Simulation summary

Zn<sub>4</sub>Sn<sub>3</sub>SiP<sub>8</sub> in C2, no. 5, -1.2% biaxial strain in the (001) plane / PBEsol / direction-averaged hole mass m<sub>h</sub> (harmonic mean) 0.224 m_e / strain-induced change in total energy 3.237 meV atom⁻¹ / mean in-plane normal stress in the tension-positive convention -1.961 GPa
Sr<sub>2</sub>LaTaO<sub>6</sub> in R-3, no. 148 / vdW-DF-C09 / average volume per atom 15.1 A^3/atom
Ti<sub>2</sub>SnSe<sub>6</sub> in P-31m, no. 162, at 2 GPa / HSE06+D3(BJ) / density of states N(E) averaged over approximately E<sub>F</sub> ± 0.2 eV 0.075 states/eV per atom
Al<sub>6</sub>BP<sub>7</sub> in R3m, no. 160 / PBEsol / effective mass of electrons 0.22 m_e
Zr2Pt2Se5Te3 in Pm / r2SCAN+rVV10 / average volume per atom 25.2 A^3/atom
AgTlMnTe<sub>2</sub> in F222, no. 22, at 1.5 GPa / HSE06 / maximum spin magnetic moment on a single atom 4.413 μ_B
CmPt<sub>2</sub> in Fd-3m, no. 227, -0.5% uniaxial strain along [111] / PBEsol (remark: doubtful) / spin polarisation in the vicinity of the Fermi level -6.05 %
Sc2Fe2Ge3 in Cmcm / HSE06 / theoretical electronic band gap 0.00 eV